DFT results

Formula  Case  Functional  Result
transition state for cleaving the Hf-O bond of the HfF$_3$-OHf(OH)$_3$ cluster model of HfO$_2$ with water in aqueous solution  3 further explicit waters, in pure water, hydrolysis; at this point: Hf-O breaks  B3LYP-D4/C-PCM  interatomic distance r(Hf-O) for the bond to the departing group 3.243 Å; imaginary frequency (absolute value) 97 cm-1
first transition state in HfO$_2$ etching by aqueous HF with H$_3$O⁺, modeled as Hf-O bond breaking in the HfF$_3$-OHf(OH)$_3$ cluster  3 further explicit waters, etchant at 1 mol/L, its parts already together, a path on which the metal first binds the new group; at this point: Hf-F forms  B3LYP-D4/C-PCM  interatomic distance r(Hf-O) for the bond to the departing group 2.148 Å; imaginary frequency (absolute value) 126 cm-1; d(Hf–F) of the forming bond 2.856 Å; ∠(forming bond, bond to LG) 78 degrees
gas-phase reaction Hf(CH3O)(MeCp)2(CH3) + Si(O)(OSiH3)2 → Hf(OSi(OCH3)(OSiH3)2)(MeCp)2(CH3)  second reactant: a molecular model of a silanone, which is an Si=O; surface modeled: silica  ωB97X-D3(BJ)  d(Hf-O) for the reacting bond of reactant 1 1.95 Å; Mayer bond index for the Hf-O bond that reacts in the first reactant 1.03; Hf Hirshfeld charge (first reactant) 0.56 e